First-principles data

With SCAN, we obtain for Ni₂RuSi₆ [P3̄m1] a volume per atom of 13 Å³ per atom.
Calculations on TaNbAsP [Imm2] (-1% biaxial strain in the (001) plane) with DFT-PBE yield a volume per atom of 17 Å³ per atom.
With SevenNet-l3i5 (machine-learned potential), we obtain for Ni2AgSn2 [P3m1] a volume per atom of 17 Å³ per atom.
Calculations on TiSi₂O₆ [C222] with DFT-PBE yield a volume per atom of 16 Å³ per atom.